DFT results

Formula; Space group; System; Functional; ⁶⁹Ga quadrupole coupling constant [MHz]; net unpaired spin inside the atomic Voronoi polyhedron [electrons]
wurtzite gallium(III) nitride; P6₃mc; manganese incorporated on the gallium sublattice neighboring lithium incorporated on the gallium sublattice, charge -2, spin 2, about Cs symmetry, nucleus: Ga with 4 N at 1.89 to 1.97 Å, 3.13 Å from the atom with the most spin, mean of 2 alike; r2SCAN on HSE06 geometries; -20.8; 0.008